Calculations on a nanosheet of Ca2MnI6 with r2SCAN+rVV10 yield an ionization energy of 6.49 eV. With HISS+SOC, we obtain for a nanosheet of CaThI6 (space group C2/m) (3L) an ionization energy of 7.25 eV. Calculations on the (110) surface of CaInClBr2 (space group Cmcm) (12.2 Å film) with DFT (LDA) yield an ionization energy of 6.25 eV. Calculations on the (1 0 0) facet of BaAg2SiSe2Te2 (space group C2) (14.7 Å slab) with HISS (remark: doubtful: the cells may differ in a second way, such as a distortion that only some of them made, so their differences needn't come from the stated change) yield an ionization energy of 5.88 eV. With sX-LDA, we obtain for a nanosheet of InSb5Se4Te5 (space group Cm) (2L) (remark: doubtful) an ionization energy of 5.21 eV. Calculations on the (11-20) surface of LaNiO6I (space group P312) (10.4 Å film) with r2SCAN+rVV10 yield an ionization energy of 6.06 eV. Calculations on a sheet of HgSe (space group Pnma) (1 layer) with rVV10 yield an ionization energy of 5.31 eV. When HgSe (F-43m) is measured, the ionisation energy is 5.8 eV (photoelectric threshold). Calculations on the (0 0 1) facet of LiFeSi2O6 pyroxene (space group C2/c) (9.9 Å slab) with DFT-HSE06 (remark: not the ground state) yield an ionization energy of 7.24 eV.